First-principles data

(101) face of alpha-cristobalite SiO₂ carrying 4.9 hydroxyls per square nanometre as single silanols, C atom (in C7H11Ru; bonded to 3 C and Ru; one of 2 alike) of the adsorbed product of the step O-H* + Ru(EtCp)(dmpd) → O-Ru(dmpd)* + EtCpH (dmpd = 2,4-dimethylpentadienyl), coverage 0.61 × 10¹⁴ cm⁻² by HSE06 ΔSCF on r2SCAN+rVV10 geometries (remark: its lab check passed, but had no case like this; the product may have lower forms) => core-level C 1s binding energy (from the vacuum level of the adsorbate-free surface, calibrated to one measured line) 290.84 eV